compound  space group  functional  remark  formation energy [eV/atom]  expt.
breyite (CaSiO3)  P-1  MACE-MPA-0 (machine-learned potential)  -  -3.2  formation enthalpy -1630 kJ/mol (wollastonite, 298 K, derived from reaction equilibria, phase equilibrium experiments)
Bi2Sc2Sb2Te9  Cm  MACE-MPA-0+D3(BJ) (machine-learned potential)  -  -0.5  -
Cu2Ag2Co3  I4mm  MACE-MPA-0 (machine-learned potential)  -  0.2  -
AlGa2MgCa  I-4m2  r²SCAN+rVV10  -  -0.4  -
In2TlRbI2Cl2  P2/m  r²SCAN  -  -1.1  -
ordered ZnGeSb0.5P1.5  C2  AM05  doubtful: it includes the strain energy of another functional's geometry  -0.1  -
NiMg5  P4/mmm  HSE06  doubtful: it includes the strain energy of another functional's geometry  0.0  -
Co2Sn3  P63/mmc  HSE06  doubtful: it includes the strain energy of another functional's geometry  0.2  -